DFT results

r2SCAN on HSE06 geometries predicts that a defect pair of carbon on the nitrogen site and magnesium on the aluminum site (C_N–Mg_Al) in wurtzite AlN (space group P63mc) (charge +1, spin 1/2, about C1 symmetry, nucleus: Al with 3 N at 1.86 to 1.88 Å and 1 C at 1.93 Å, 1.93 Å from the atom with the most spin) (remark: this charge is never the stable one; the isotropic part lacks core polarization) has a ²⁷Al isotropic hyperfine coupling constant of -27.7 MHz and a ²⁷Al anisotropic hyperfine constant b (A∥ = a + 2b) of -0.45 MHz.